Computed values

With harmonic transition-state theory on optB88-vdW//rev-vdW-DF2, we obtain for Al(CH3CH(CH2)CH3)3Cl* + RuCl(CO)3* → Al(CH3CH(CH2)CH3)2Cl* + Ru(CH3CH(CH2)CH3)Cl(CO)3* on the Al/Ru-terminated RuAl(110) surface (remark: the same calculation in rev-vdW-DF2 missed its lab check on barriers; a ligand is bound by another atom than usual; a much lower path may exist) a log10 k_b (s⁻¹ per site, unit coverages) at 300 °C of -9.9.
With r2SCAN+rVV10, we obtain for the removal of one surface atom as Ag(g) on initially bare Ag(111), after adsorbing 3.5 H per nm² (0.86 nm² cell) (remark: not checked against measurements; an upper bound) a minimum removal energy over the sites sampled, any ligands coming from the surface of 3.87 eV.
With PBEsol ΔSCF on r2SCAN+rVV10 geometries, we obtain for a surface Hf atom (bonded to 5 O and 2 F, and to O of the adsorbate; 1.3 Å below the adsorbate-free surface's top heavy atom) beside intact adsorbed H2O2 on surface-fluorinated monoclinic HfO2(001) bearing 7.6 bridging fluorine atoms per square nanometer (coverage 0.95 per nm²) (remark: its lab check passed, but had no case like this; one of several forms of this termination; the surface is metastable, as it has a lower form; its calibration, in a metal, may not carry over; less sure for a transition metal in a compound) a BE(Hf 4f7/2) relative to E_vac of the surface prior to adsorption (single-line experimental calibration) of 22.64 eV.
With RPBE on r2SCAN geometries, we obtain for an Ge atom occupying an W site in amorphous W4N (mean over sites) (remark: not checked against measurements; a learned potential made the glass) a formation energy of the substitutional atom, bulk Ge and W references of 0.22 eV.
With RPBE//rev-vdW-DF2, we obtain for the reaction CoCp(CO)2* → Co(cyclo[CCHCHCHCH])(CO)2* + H* on Co/Si-terminated CoSi(100) precovered with 20.5 Co per nm² (1.56 nm² cell) (remark: may include the slab's own magnetism; a pose with a barely broken bond is lower; an adsorbate's ring lies on the surface, and has nearly left its metal; an adsorbed state may be short-lived; it may split as it lands) an intrinsic activation energy of the surface step, from the adsorbed reactant of 0.97 eV.
Calculations on a H interstitial adjacent to Sn-site K in α-SnO (P4/nmm) (charge 0) with DFT (r2SCAN) (remark: such values missed their lab check, which had only other elements) yield a defect-induced change in the 3d binding energy of one tin atom 4.8 Å from the center of the defect (initial-state model, relative to the perfect crystal) of 0.01 eV and a defect-induced change in the 3d binding energy of one tin atom 5.3 Å from the center of the defect (initial-state model, relative to the perfect crystal) of -0.24 eV.
Calculations on oxygen grain boundary diffusion in fcc iridium at the Σ9 (114)[1-10] symmetric tilt GB with RPBE (remark: the same calculation in r2SCAN missed its lab check) yield a ΔE_seg (reference: most stable solute site in bulk Ir, negative = segregation favored) of -1.37 eV.
Calculations on Pt(MeCp)Me3 adsorbed on fluorinated bixbyite In2O3(111), with 3.4 bridging F per nm² (coverage 0.56 per nm², intact) with r2SCAN+rVV10 yield a surface distortion energy of 0.11 eV, a molecular deformation energy on adsorption of 0.09 eV, an interaction energy of adsorbate and substrate frozen in their adsorbed geometries of -1.47 eV and a non-local dispersion part of the adsorption energy of -0.59 eV.
Calculations on a bilayer of GaSe-type GaInS2 (S-Ga-In-S from the bottom) on SnSe2 in AbC BaaB stacking (sites lettered from the bottom, anions in capitals, strained to a common lattice) with optB86b-vdW (remark: not checked against measurements) yield a valence band maximum with respect to the top-surface vacuum level of -6.292 eV and a vacuum-aligned CBM (top-side vacuum reference) of -5.675 eV.
With DFT (r2SCAN), we obtain for an O atom (bonded to 3 Ga; 3.41 Å from the defect) at interstitial H (charge -1; as a hydroxyl; nearest metals Ga at 2.4 Å, Ga at 2.4 Å, Ga at 2.7 Å, Zn at 2.8 Å and Ga at 3.1 Å) in amorphous Ga-Zn mixed oxide with a molar Ga-to-Zn ratio of 2:1 (remark: not checked against measurements; a learned potential made the glass; metals trap two of the electrons; includes a lasting rearrangement of the glass; without the cell's charged background, about 0.2 eV higher per unit of positive charge; with the core hole its sign may differ) an initial-state ΔBE(O 1s) vs. the O mean in the defect-free film of 0.04 eV and an initial-state O 1s core-level shift (CLS) from the same atom's binding energy in the pristine structure of -0.28 eV.
With r2SCAN ΔSCF on r2SCAN+rVV10 geometries, we obtain for an F atom (bonded to Cl) of intact adsorbed ClF3 on hydroxylated m-ZrO2(-111) slab with 4.5 bridge-bonded OH per nm² of surface (coverage 0.75 per nm²) (remark: its lab check passed, but had no case like this; at best metastable, as a reacted form is lower; less sure, as electrons probably drifted into a level that the hole pulls down) a BE(F 1s) relative to E_vac of the surface prior to adsorption (single-line experimental calibration) of 688.65 eV.
Calculations on the reaction Cu(CF3C(O)CC(CF3)O)(hfac)* → Cu(hfac)* + CF3C(O)CC(CF3)O* on Al/Cu-terminated η2-CuAl(001) (axes b < c < a) (hfac: hexafluoroacetylacetonate) with optB88-vdW//rev-vdW-DF2 (remark: this method puts whole depositions too far uphill) yield an energy of reaction with all species adsorbed separately of -0.61 eV.
With DFT (PBEsol), we obtain for interstitial Ta in zinc-blende GaAs (F-43m) (charge +2, 3 unpaired electrons) a tantalum–gallium distance for the 4 closest gallium neighbors of 2.67 Å, a Ta–Ga bond-stretching stiffness for each of the 4 Ga atoms closest to Ta of 4.7 eV/Å², a tantalum–arsenic distance for the 6 closest arsenic neighbors of 2.83 Å and a Ta–As bond-stretching stiffness for each of the 6 As atoms closest to Ta of 2.3 eV/Å².
With r2SCAN+rVV10, we obtain for an N atom (in C6H18N3Sn; bonded to 2 C and Sn; accepting an H bond from O) of the adsorbed product of the step O-H* + Sn(NMe2)4 → O-Sn(NMe2)3* + HNMe2 on hydroxylated wurtzite ZnO(10-10) slab with surface densities of 3.0 terminal OH, 3.0 bridging OH and 3.0 H2O per nm² (coverage 0.75 per nm²) (remark: the product may have lower forms) a d(N–C) of 1.47 Å, a d(N–Sn) of 2.12 Å, a H-bond distance as acceptor, measured to the H on the donor O of 1.62 Å and a z − z(top heavy atom of the adsorbate-free surface) of 1.0 Å.
Calculations on cleavage through a sheet of W on Rh sites in the (111) plane of Rh (Fm-3m) (4.0 W per nm² or 1 per 4 primitive cells of the plane, neutral cell, cut between atomic planes 2.19 Å apart) with RPBE on rescaled r2SCAN geometries (remark: not checked against measurements; may be of another magnetic state) yield a rigid ΔW_sep per W atom (doped minus pure crystal) of 0.81 eV, a σ_max of the rigid traction–separation curve (estimated at the r²SCAN peak position) of 32.7 GPa and a relative change in peak traction compared with the pure crystal, estimated at the r2SCAN peak opening of 9.7 %.
With rev-vdW-DF2, we obtain for a 6-layer stack of BN in Ab Bc Ab Ca Bc Ca stacking (sites lettered from the bottom, anions in capitals) (remark: not checked against measurements) a theoretical energy band gap of 4.03 eV.
With DFT (LDA), we obtain for a rutile TiO2 supercell (16 formula units) with 1 In and 1 V substituting for Ti atoms (lowest arrangement found, stress-free, space group Cm, the ideal rutile cell's axes a ≤ b) (remark: not checked against measurements) a unit-cell edge length a of 4.573 Å, a b lattice parameter of 4.573 Å, a length of lattice vector c of 2.934 Å, a cell volume per formula unit of 30.67 Å3 and a max(abs(α − 90°), abs(β − 90°), abs(γ − 90°)) of 0.2 °.
Calculations on La diffusion via vacancies in Al2Pt (Fm-3m) (on Al's site, paired with a vacancy of Al) with RPBE on r2SCAN geometries (remark: the same calculation in r2SCAN missed its lab check; may not be converged with the cell's size) yield an activation energy for diffusion with a frozen-in vacancy concentration of 0.04 eV.
Calculations on the aqueous cleavage of the Ge-Ge bond of Ge(OH)-Ge at a corner of a ten-atom cage cut from germanium and capped with H, as on a (111) face (a cluster model of germanium) by F⁻ (3 further explicit waters, etchant at 1 mol/L, direct path with no adduct) with PBE0-D3(BJ)/SMD//B3LYP-D4 (remark: this method missed its lab check) yield a ΔG(separated reactants → reactant complex) at 25 °C of 24.1 kJ/mol, a ΔG of the intermediate vs. separated reactants (bond broken, new group bound to the center, 25 °C) of 107.2 kJ/mol, a relative free energy of the second transition structure (H transfer) at 25 °C, with the sum of the isolated reactants set to zero of 140.4 kJ/mol and a ΔG_PC relative to isolated reactants (T = 25 °C) of 74.9 kJ/mol.
With rev-vdW-DF2, we obtain for AlI3* on Al-terminated NiAl(100) (remark: some starts fell apart, so it may be short-lived) a shortest Al-Al bond length at the adsorbate/surface interface of 2.54 Å, a minimum adsorbate–surface I–Al distance of 2.70 Å and a r_max(Al–I), adsorbate-internal bonds of 3.00 Å.
With ωB97M-V//r2SCAN+rVV10, we obtain for the reaction Mg* + Cl* + Hdmae(g) → Mg(dmae)* + HCl(g) (dmae = 2-dimethylaminoethoxide) at a top Mg atom (originally bonded to 5 Cl) on MgCl2(10-14) (1.56 nm² cell) (remark: not checked against measurements) a ΔE of ligand uptake of -0.78 eV.
Calculations on the reaction SiH2Cl2 → SiH2Cl* + Cl* (dissociative adsorption) on bare α-Al2O3(0001) (1.37 nm² cell) with rev-vdW-DF2//r2SCAN+rVV10 (remark: not checked against measurements) yield an energy of adsorption of the unreacted species (exothermic taken as negative) of -0.87 eV, a reaction energy ΔE (separated reactants → product) of -1.79 eV and a reaction energy from the separated reactants to the product, at the best site found of -2.25 eV.
With rev-vdW-DF2, we obtain for the reaction SiHCl3* → SiHCl2* + Cl* on Si-terminated MnP-type RhSi(011) (axes b < a < c) precovered with 3.8 CH2CHCH2 per nm² (1.58 nm² cell) (remark: this method missed its lab check on clean surfaces' barriers; the layer has a lower arrangement that the search missed; the layer rearranges into a higher form than its reference, and a lower one may exist; the clean surface's value is doubtful; the saddle is mainly another motion than the bond's breaking; it binds differently on the clean surface; further bonds break past the saddle) a coverage-induced shift of the transition-state energy from its clean-surface value, both relative to the gas phase of 0.42 eV.
Calculations on a surface Ti atom (bonded to 5 N, and to N of the adsorbate; level with the adsorbate-free surface's top heavy atom; one of 3 alike) beside the adsorbed product of the step W(NtBu)2(NMe2)2 → W(NtBu)2(NMe2)* + NMe2* on bare TiN(100) surface (coverage 0.86 per nm²) with PBEsol ΔSCF on r2SCAN+rVV10 geometries (remark: its lab check passed, but had no case like this; its calibration, in a metal, may not carry over; the product may have lower forms) yield an E_B(Ti 2p3/2) (E_F = 0, calibrated to one experimental line) of 454.93 eV.